Simulation summary

Formula, Symmetry, System, Functional, Remark, Result, observed
Zr3InC(110) surface, C2/m, 8.4 Å film, DFT (LDA), doubtful: it includes the strain energy of another functional's geometry, surface energy γ 1.98 J/m², -
NaYP2S6, P-1, "V_Y^{0}, 40-atom cell, from the pure elements", DFT-PBEsol, -, formation energy 8.32 eV, -
Co2FeSi, Fm-3m, "Pb substituting for Si, 1 in 8", PET-OMat-S (machine-learned potential), -, energy of substitution 3.38 eV, -
Ni3GeSe4(100) surface, I-42m, 8.1 Å film, DFT-PBEsol, -, E_vac − EF 4.70 eV, -
Y3Ni2Si2(010) surface, Immm, 8.1 Å film, DFT (LDA), doubtful: it includes the strain energy of another functional's geometry, surface energy γ 1.63 J/m², -
Sr4BiBr5, C2/m, "V_Br^{0} (site 3 of 3), 30-atom cell, from the pure elements", MACE-MPA-0 (machine-learned potential), -, formation energy 3.67 eV, -
tetragonal perovskite strontium hafnate, -, -, GW (G0W0@r²SCAN), -, theoretical width of the largest electronic gap close to EF 6.023 eV; theoretical ε(lowest unoccupied) − ε(highest occupied) 6.023 eV, "SrHfO3 (cubic perovskite, Pm-3m): band gap 6.1 eV"
HfZrGa2(110) surface, I41md, 8.1 Å film, DFT (LDA), -, E_vac − EF 4.59 eV, -
MgPbSSe, P-6m2, -, MS2, doubtful: it includes the strain energy of another functional's geometry, formation enthalpy -0.91 eV atom⁻¹, -
AlGeP(11-20) surface, P3m1, 3.9 Å film, DFT-PBEsol, -, electron affinity χ 4.23 eV, -
InAl6P4As3, R3m, "V_P^{0} (site 1 of 4), 42-atom cell", N12, -, theoretical width of the largest electronic gap close to EF 0.464 eV; theoretical ε(lowest unoccupied) − ε(highest occupied) 0.000 eV, -
BaIr2Ga3, Cmcm, "Al_Ga (6-fold site), 1 in 12", DFT (LDA), doubtful: it includes the strain energy of another functional's geometry, energy of substitution -0.53 eV, -